Calculations on SiTe2 (Ibam, no. 72) with r²SCAN yield an optical dielectric constant calculated with r2SCAN of 7.57.

With r²SCAN, we obtain for CsAlAs2Se5 (P1, no. 1) an optical dielectric constant calculated with r2SCAN of 5.23.